First-principles data

When Ru2IrCuAl2(101) [P4/mmm] (8.4 Å film) is calculated with PBEsol, the electronic density of states near the Fermi level (within about 0.2 eV) is 1.026 states/eV per atom. We ran r2SCAN on Ca2Mg5Y [I4/mmm] and found that its theoretical band-gap energy is 0.00 eV. When InGa3Al2N6(10-10) [P31m] (14.5 Å film) is calculated with MVS, the ionization potential (IP) is 6.29 eV. We ran MACE-MPA-0 (machine-learned potential) on PbSnO3 [R3c] and found that its bulk elastic modulus is 110 GPa. We ran HSE12 on a Ru atom occupying a Hf lattice site (Ru_Hf) in 1T-hafnium(IV) telluride (1 in 9) and found that its electronic density of states near the Fermi level (within about 0.4 eV) is 0.225 states/eV per atom. When a neutral interstitial C atom (C_i) in Ga5AlSn [P4/mmm] (28-atom cell, from the pure elements) is calculated with PET-OMAD-S (machine-learned potential), the energy of formation is 4.28 eV. When AuSn2(001) [C2/c] (10.7 Å film) is calculated with PET-OMAD-S (machine-learned potential), the surface energy is 0.64 J m⁻². We ran HSE06 on MnCo [Pmma] and found that its theoretical band-gap energy is 0.00 eV. When NbMoSe4 [Pmma] is calculated with optB88-vdW, the electronic density of states near the Fermi level (within about 0.4 eV) is 0.627 states/eV per atom. We ran MS0 on an ultrathin sheet of 1T-vanadium dibromide (1 layer) (remark: not the ground state) and found that its net magnetization is 1.00 μ_B/atom. When MnFe5Ni [R3m] is calculated with r2SCAN, the heat of formation is 0.10 eV/atom. When germanium disulphide(100) [Fdd2] (9.2 Å film) is calculated with r2SCAN, the electron affinity (EA) is 3.95 eV.